## Gd,Si-codoped polar orthorhombic (Pca2_1) Hf₀.₅Zr₀.₅O₂ with Gd on 6.25% and Si on 3.12% of the cation sites and compensating vacancies on 1.56% of the O sites, stress-free, one quasi-random Zr15Hf14Gd2SiO63 cell, uniform polarization reversal with oxygen crossing the cation planes, through Pbcm
GGA-PBEsol results
remark: the same calculation in r2SCAN+rVV10 missed its lab check; real films switch at far lower fields
intrinsic switching field from the maximum slope of the energy path, forward: 19.3 MV/cm
theoretical intrinsic coercivity from the steepest slope of the polarization-reversal path, backward: 19.9 MV/cm

## an O vacancy in amorphous In-Ga oxide (In:Ga = 3:1), 180-atom sample no. 5
HSE06 + transition-state theory with r2SCAN prefactors results
remark: a learned potential made the glass; not checked against measurements; corrected for the glass's own relaxation
E_a of defect diffusion in charge state +2, 100–400 °C: 1.55 eV
log D_0 (base 10, D_0 in cm²/s) from the Arrhenius relation D = D_0 exp(-E_a/kT), q = +2, 100 to 400 °C: -0.9

## clean CoSi₂(111) with the surface stacking sequence Si/Co/Si, surface Co atom (bonded to 7 Si, and to Hf of the adsorbate; 0.6 Å below the adsorbate-free surface's top heavy atom; one of 3 alike) beside intact adsorbed Hf(NMe2)4, coverage 0.91 per nm²
r2SCAN ΔSCF on r2SCAN+rVV10 geometries results
remark: its lab check passed, but had no case like this; its calibration, in a metal, may not carry over
Co 2p3/2 binding energy (referenced to the Fermi level, calibrated to one measured line): 778.37 eV

## sinoite (Si₂N₂O), V_Si–F_O pair, charge -2, spin 1/2, about C1 symmetry, nucleus: Si with 1 O at 1.63 Å and 3 N at 1.68 to 1.76 Å, 1.68 Å from the atom with the most spin, mean of 2 alike
DD-PBE0 on HSE06 geometries results
∫(ρ↑ − ρ↓) dV over the atom's Voronoi cell: 0.007 electrons

## amorphous Al₂O₃ with 7.2 OH per 100 Å² of surface, tetrakis(dimethylamido)molybdenum adsorbed on a full inhibitor layer of aniline (bound by aniline + OH* → C6H6N* + H2O; 4.5 per nm²), less one molecule per cell,, 1.11 nm² cell
HSE06-D3(BJ)//r2SCAN+rVV10 results
remark: not checked against measurements; one patch of a glass that a learned potential made; the slab has a lower form
adsorption energy of the intact molecule, negative when bound: -0.78 eV

## the gas-phase dissociative electron attachment e⁻ + AlCl2(NC4H8) → AlCl(NC4H8) + Cl⁻, ligand: pyrrolidino
CCSD(T)//ωB97X-D3(BJ) results
remark: not checked against measurements
thermodynamic energy threshold E_thr at 0 K: 1.58 eV

## CH substituting for S in freestanding monolayer 2H-MoS₂
r2SCAN+rVV10 with spin–orbit coupling results
remark: such values missed their lab check
acceptor ionization energy (0/−): 0.44 eV
(0/−) thermodynamic transition level below the conduction band edge: 1.28 eV
vacuum-aligned ε(0/-1): -5.68 eV

## beryllium-doped HfO₂ in the polar Pca2_1 phase, Be on 3.12% of cation sites with compensating V_O on 1.56% of O sites, (001) film at 0% biaxial strain, one quasi-random Hf31BeO63 cell, single domain, axis 1 the long one and 3 along the polarization as counted from fluorite
r2SCAN+rVV10 results
remark: not checked against measurements
clamped-film piezoelectric coefficient d33,f along the film normal: -4.38 pm/V

## As-for-S substitution in a freestanding 1T-phase HfS₂ monolayer
r2SCAN+rVV10 results
remark: such values missed their lab check
(2+/+) thermodynamic transition level above the valence band edge: 0.18 eV
(2+/+) thermodynamic transition level below the conduction band edge: 1.45 eV
vacuum-aligned ε(+2/+1): -6.53 eV
(+/0) thermodynamic transition level above the valence band edge: 0.36 eV
donor ionization energy (+/0): 1.27 eV
vacuum-aligned ε(+1/0): -6.35 eV

## Si(001)-(2×1):H, reaction Si3H8(g) + H* → SiH3* + Si2H6(g) (exchange with a surface group; the molecule's Si atom gives one of its own H atoms to the leaving group, and takes the surface's) at a surface Si atom, 2.36 nm² cell
transition-state theory on rev-vdW-DF2//r2SCAN+rVV10 results
remark: not checked against measurements
log10(k/s⁻¹) from the adsorbed state at 800 °C: 4.6
log10(k/s⁻¹) from the adsorbed state at 1000 °C: 5.9

## bixbyite In2O3 (space group Ia-3), C on O's site
r²SCAN results
Q_Bader(C), q = +4: 1.15 e

## P42/nmc tetragonal ZrO₂:(Ga,F), Ga on 3.12% of cation sites, F on 1.56% of anion sites, stress-free, one quasi-random Zr31GaO63F cell
r2SCAN+rVV10 results
remark: this method missed its lab check
direction-averaged clamped-strain static permittivity: 49.0
smallest principal component of the clamped static dielectric tensor: 18.1
intermediate principal clamped static permittivity ε^S: 63.4
largest eigenvalue of the static dielectric tensor at fixed strain: 65.5

## gas-phase reaction e + TiI → I⁺ + Ti + 2e
B2GP-PLYP-D3(BJ)//ωB97X-D3(BJ) results
remark: not checked against measurements; includes a large, rough spin-orbit shift; a ground state's spin is unsure
thermodynamic energy threshold E_thr at 0 K: 13.19 eV

## polar orthorhombic (Pca21) ZrO2 with Se on 6.25% of the anion sites, stress-free, Zr32O60Se4 cell
r²SCAN results
direction-averaged clamped-strain static permittivity: 30.0
clamped static relative permittivity along a (long axis): 25.7
ε_22^S (static): 28.4
static dielectric tensor component ε_33 at fixed strain, with 3 along the polar axis c: 35.9

## the gas-phase reaction Zn(C2H5)Cl → Zn(C2H5) + Cl
PBE0-D3(BJ) results
remark: not checked against measurements
enthalpy change for the reaction at 298 K: 445.4 kJ mol⁻¹
ΔS_reaction (T = 298 K, P = 1 bar): 134 J/(mol K)

## Ir(acac)(CO)2 adsorbed on Ir(111) precovered with 7.4 Si per nm², 1.61 nm² cell, acac: acetylacetonate
r2SCAN+rVV10//rev-vdW-DF2 results
remark: the same calculation in rev-vdW-DF2 missed its lab check on clean surfaces
surface binding energy of the adsorbate, E_b (negative if bound): -2.79 eV
change in adsorbate binding energy from the clean surface (positive = weakened, negative = strengthened): 0.78 eV